At the PW6B95-D3(BJ)//ωB97X-D3(BJ) level, the reactant complex of the gas-phase abstraction Ru(cymene)(chd) + OH → Ru(cyclo[CH2CHCHCHCHCH])(cymene) + H2O (doublet; chd: 1,3-cyclohexadiene, cymene: p-cymene) (remark: not checked against measurements) shows an enthalpy at 298 K with respect to the infinitely separated reactants of -143.8 kJ/mol.

At the r²SCAN ΔSCF on r²SCAN+rVV10 geometries level, an N atom (bonded to 2 C and Zr, and to Zr of the surface; one of 2 alike) of intact adsorbed ZrCp(NMe2)3 on hydroxylated monoclinic ZrO2(-111) surface (4.5 bridging OH/nm²) (coverage 0.75 per nm²) (remark: not checked against measurements; partly dissociated, with a bond stretched by over 18%; a bond of the surface opens) shows a ΔBE N 1s vs. isolated ZrCp(NMe2)3 molecule (N bonded to 2 C and Zr, 3-atom average) of -0.31 eV, an initial-state part of the N 1s shift (relative to N bonded to 2 C and Zr in gaseous ZrCp(NMe2)3, a mean over 3 such atoms) of 0.79 eV and a final-state (screening) part of the N 1s shift (relative to N bonded to 2 C and Zr in gaseous ZrCp(NMe2)3, a mean over 3 such atoms) of -1.10 eV.

At the r²SCAN+rVV10//rev-vdW-DF2 level, Hacac adsorbed on Al/Cu-terminated θ-CuAl2(101) (Hacac: acetylacetone (enol)) (remark: the same calculation in rev-vdW-DF2 missed its lab check) shows an energy of adsorption (negative = exothermic) of -1.42 eV and a formation energy taking CH4(g), H2O(g) and H2(g) as reference states of 4.60 eV.

According to PBEsol ΔSCF on r²SCAN+rVV10 geometries, a surface Hf atom (bonded to 5 O, and to C of the adsorbate; 1.6 Å below the adsorbate-free surface's top heavy atom) beside intact adsorbed C2H2 on HfO2(-111) (monoclinic, hydroxylated, 2.3 terminal OH nm⁻² + 2.3 bridging OH nm⁻²) (coverage 0.76 per nm²) (remark: its lab check passed, but had no case like this; its calibration, in a metal, may not carry over; a bond of the surface opens; less sure for a transition metal in a compound) has a Hf 4f7/2 core-level binding energy (CLBE, from the surface's pre-adsorption vacuum level, aligned to one measured peak) of 20.77 eV.

At the r²SCAN-D4/SMD//B3LYP-D4 level, the Ga(OH)2(H2O)-OIn(OH)2(H2O) + H3PO4 reaction in water (Ga-O cleavage, cluster model of In, Ga, Zn or Sn oxide, e.g. IGZO, ITO) (3 further explicit waters, etchant at 1 mol/L, a path on which the metal first binds the new group) (remark: this method missed its lab check; the change with temperature is unreliable; the metal has fewer neighbors than in many solids, so may react far more easily than its film; the metal may hold too few waters; ωB97M-V's barriers on metals are below measured ones; forms with a further bridge, which can be much lower, were left out) shows a log10 of the pseudo-first-order Eyring rate constant per bond in s⁻¹ at 80 °C and 1 mol/L etchant of 6.5 and a log10 of the pseudo-first-order Eyring rate constant per bond in s⁻¹ at 160 °C and 1 mol/L etchant of 7.8.

At the DD-RSH-CAM level, Si at an interstitial site (Si_i) in BiSbTe3 (P2/m, no. 10) (an ordered alloy) (remark: an unsure finite-size correction; a lower state may be missing; spin-orbit coupling matters here, and is left out; a charge may not be stable; this method missed its lab check) shows a transition level (2+/4+) above Ev of 0.24 eV and a transition level (2+/4+) below Ec of 0.23 eV.

At the r²SCAN+rVV10 level, an O vacancy with added 2 H near the interface of amorphous SiO2 on monolayer MoS2 (1.8 Å into the amorphous SiO2 from interface 1) (remark: one site in one model; includes a wider rearrangement of the stack; the passivant doesn't stay bonded at the defect; not checked against measurements) shows an Eb relative to 2 free H atoms (positive if bound), at fixed charge q = +2 of 3.36 eV.

According to HSE06 on r²SCAN+rVV10 geometries, GaInSSe2 monolayer (α-In2Se3 type, Se-Ga-S-In-Se bottom to top) (the polar form is the one with its fourfold metal below, in the reversed form with its fourfold metal above, on the polar form's lattice) (remark: not checked against measurements) has an E_VBM − E_vac(top) at 0.33 of the way from Γ to M of -5.857 eV and an E_CBM at Γ w.r.t. the vacuum above the top surface of -3.595 eV.

At the PBEsol on r²SCAN geometries level, In on Mo's site in amorphous Mo2C (mean over sites) (remark: not checked against measurements; a learned potential made the glass; sites were chosen for an easy hop of the host's atom) shows a binding energy to a neighboring Mo vacancy (positive = attractive) of 0.56 eV.

At the rev-vdW-DF2 level, CH3CH2OH* dissociation to CH3CHOH* + H* on I/Mo(110) with 5.3 I atoms/nm² (1.12 nm² cell) (remark: this method missed its lab check on clean surfaces' barriers; the layer rearranges into a higher form than its reference, and a lower one may exist; the barrier may be too high, as the path starts above the reactants' lowest state) shows an intrinsic activation energy of the surface step, from the adsorbed reactant of 1.11 eV and a reverse reaction barrier with respect to separately adsorbed products of 0.75 eV.

At the HSE06 on r²SCAN+rVV10 geometries level, TiO2 (brookite, 1 Ce in place of Ti per 16 f.u. cell) (stress-free) (remark: the same calculation in r2SCAN+rVV10 missed its lab check; the rutile cell can't hold a distortion that may lower it; these methods wrongly put other TiO2 phases below rutile; the brookite cell's phonons weren't tested) shows an E − E_rutile of -54.3 meV per formula unit.

According to RPBE//r²SCAN+rVV10, the reaction ZrBr2* + F* + SiBr4(g) → ZrBr3* + SiFBr3(g) at a top Zr atom (originally bonded to 6 F) on ZrF4 in amorphous form (1.39 nm² cell) (remark: not checked against measurements; a state may be metastable; one site of one small amorphous model) has a reaction energy ΔE for taking up the ligand of 0.49 eV.

At the DFT-r2SCAN level, diffusion of S along the Ru(0001)–TiN(111) coincidence boundary, TiN being Ti-terminated (matched at 16:13 surface cells, rotated by 13.9°, TiN strained by 0.3% and 0.3%) (remark: this method missed its lab check; an idealized interface) shows a vacancy-mediated migration barrier of substitutional S on Ru sites along [2-1-10], as an S–vacancy pair of 2.78 eV, a vacancy-mediated migration barrier of substitutional S on Ru sites along [01-10], as an S–vacancy pair of 2.78 eV, a S interstitial(cy) migration barrier along [2-1-10] of 1.77 eV and a S interstitial(cy) migration barrier along [01-10] of 1.77 eV.

At the DFT-r2SCAN level, a substitutional H on an O site in amorphous indium tungsten oxide (In/W = 5/1) (remark: a learned potential made the glass; not checked against measurements; in r2SCAN it would probably ionise first at some sites) shows a site-to-site spread (SD) of the lowest single-jump barrier, metal-site H to OH, q = +1 of 0.25 eV and a standard deviation of the minimum single-jump activation energy across sites (H hopping among metals, charge +1) of 0.68 eV.

According to DFT-r2SCAN, an O atom (bonded to 2 In and 1 Ga; 2.98 Å from the defect) at an O vacancy holding one H (charge +1; as H on metal; the missing O was bonded to 1 In and 2 Ga; nearest metals Ga at 1.9 Å, Ga at 1.9 Å, In at 2.4 Å, In at 3.4 Å and Ga at 3.5 Å) in amorphous indium gallium oxide with an atomic In:Ga ratio of 1:1 (remark: such values missed their lab check; a learned potential made the glass) has a ¹⁷O quadrupolar coupling constant C_Q of 5.39 MHz and a η (EFG) of 0.61.

According to DFT-HSE06, a Si-on-Te substitution (SiTe) in ordered Mg0.75Cd0.25Te (P-43m, no. 215) (an ordered alloy) (remark: a further charge may be stable; a charge may not be stable) has an upper limit of the stable charge-state range of 4 e.

At the harmonic transition-state theory on r²SCAN+rVV10//rev-vdW-DF2 level, (CH3)3CNH2* dissociation to CH3C(CH2)(CH3)NH2* + H* on F/Rh(111) with 9.9 F atoms/nm² (1.01 nm² cell) (remark: the same calculation in rev-vdW-DF2 missed its lab check on clean surfaces' barriers; the slab's lower magnetic state isn't used; may be too fast, as any rise to the separated fragments isn't counted) shows a log10 of the rate constant of the forward reaction in s⁻¹ at 200 °C of 8.2, a log10 of the rate constant of the forward reaction in s⁻¹ at 300 °C of 9.0 and a log10 of the rate constant of the forward reaction in s⁻¹ at 400 °C of 9.5.

At the TASK level, interstitial O near the interface of amorphous Al2O3 on monolayer MoS2 (5.5 Å into the amorphous Al2O3 from interface 1, bonded to 2 Al + 1 O at charge +1, bonded to 3 Al at charge -2) (remark: one site in one model; a metastable level in HSE06; the glass itself may hold the carrier; its depth differs with its charge; the same calculation in HSE06 missed its lab check) shows a (0/-1) charge transition level above the VBM of monolayer MoS2 of 0.56 eV.

At the r²SCAN molecular dynamics level, the recoil ejection of Mg from the surface of Cl-modified MgO(100) (O → 2 Cl, 0.7 per nm²), initially bare (kick along the outward normal to the Mg atom, which has 4 Mg-O and 1 Mg-Cl bonds to the surface and lies 2.45 Å below the highest atom, 1.41 nm² cell at 0 K, one trajectory after a recoil of 12.66 eV) shows a kinetic energy of Mg along the surface normal at t = 5.43 fs of 11.87 eV, a kinetic energy of Mg along the surface normal at t = 11.16 fs of 10.11 eV, a kinetic energy of Mg along the surface normal at t = 16.38 fs of 8.23 eV, a kinetic energy of Mg along the surface normal at t = 23.49 fs of 5.84 eV, a kinetic energy of Mg along the surface normal at t = 32.1 fs of 3.84 eV and a kinetic energy of Mg along the surface normal at t = 40.68 fs of 2.87 eV.

According to DFT-r2SCAN, the RuAl(110)/Ti(0001) coincidence interface containing interstitial fluorine (most stable site, one solute atom per 1.26 nm², matched at 10:18 surface cells, rotated by 5.3°, Ti strained by -2.2% and -4.2%) (remark: an idealized interface, with no sites tried inside the Ti; a lower, rearranged form isn't counted) has a nearest Ti neighbour distance from the F solute of 2.00 Å, a μ_Hirshfeld(F solute) of 0.00 μB and a F solute Voronoi volume of 11.4 Å^3.

At the r²SCAN+rVV10 level, the ligand transfer F* + Sn(acac)2 → acac* + SnF(acac), which hands acac to a top Sc atom (originally bonded to 5 F) on ScF3(100) at its fivefold site (1.62 nm² cell) (remark: this method missed its lab check on barriers; a higher saddle may lie on the way; a lower path may exist; the saddle covers only a later part of the step) shows an activation barrier from the start of the path of 0.19 eV and a transition-state energy vs. reactants at infinite separation of -1.54 eV.

According to DFT-r2SCAN, a Mg–Te defect pair (MgGa–TeAs) in zincblende GaAs (charge 0, atom: Te with 3 Ga at 2.65 Å and 1 Mg at 2.75 Å, part of the defect) has a QTAIM atomic charge of Te in the ground state of -0.69 e.

At the rev-vdW-DF2 on r²SCAN+rVV10 geometries level, the reaction Si-O + H2 → Si-H + H-O of one molecule with one Si-O bond in borosilicate glass with an atomic ratio B:Si = 4:15 (modeled as Si30B8O72) (at one 1.62 Å bond picked for a low transition state, with the attacked Si bonded to 4 O, and the leaving O to 1 B and 1 Si at an angle of 136° to the bond) (remark: not checked against measurements; the glass is a bond-switching model) shows a reactant complex energy with respect to the isolated molecule and the empty glass of -0.14 eV.

According to DFT-r2SCAN, an O atom (bonded to 3 Ga; 1.54 Å from the defect) at an O vacancy (charge +2; the missing O was bonded to 2 Ga; nearest metals Ga at 1.6 Å, Ga at 2.7 Å, Zn at 2.8 Å, Ga at 3.1 Å and In at 3.5 Å) in a-InGaZnO (In:Ga:Zn = 1:3:2) (remark: such values missed their lab check; a learned potential made the glass; includes a lasting rearrangement of the glass) has a ¹⁷O quadrupolar coupling constant C_Q of 5.76 MHz and a η (EFG) of 0.28.